{"formula": "Ga3Al3N4As2", "sg": "Pmm2", "xc": "DFT-r2SCAN", "longest distance from As to its first shell of neighbours [Å]": 2.362}